crystal, system, method, remark, highest filled level relative to the polar Pca21 phase's (aligned at the anions) [eV], lowest empty level relative to the polar Pca21 phase's (aligned at the anions) [eV]
"Al-substituted Pbca Hf0.5Zr0.5O2 (antipolar orthorhombic), Al/(all cations) = 18.8%, compensating O vacancy site fraction = 4.69%", "stress-free, Hf13Zr13Al6O61 SQS supercell, one configuration", HSE06 on r2SCAN+rVV10 geometries, not checked against measurements, -0.01, -0.35
"tetragonal (P42/nmc) ZrO2 with Al on 3.12% of the cation sites, Sc on 3.12% of the cation sites and compensating vacancies on 1.56% of the O sites", "stress-free, one quasi-random Zr30AlScO63 cell", HSE06 on r2SCAN+rVV10 geometries, not checked against measurements, -0.10, 0.42
monoclinic (P21/c) HfO2 with Mg on 9.38% of the cation sites and compensating vacancies on 4.69% of the O sites, "stress-free, one quasi-random Hf29Mg3O61 cell", HSE06 on r2SCAN+rVV10 geometries, not checked against measurements, -0.15, -0.06
"tetragonal HfO2:Zr (P42/nmc, Zr at 25% of cations)", "stress-free, Hf24Zr8O64 SQS supercell, one configuration", HSE06 on r2SCAN+rVV10 geometries, not checked against measurements, -0.19, 0.11